First-principles data

Within r²SCAN, the (001) surface of ordered AgCd$_{0.5}$Zn$_{0.5}$ (P4/mmm) is found to have a surface energy γ of 1.07 J/m².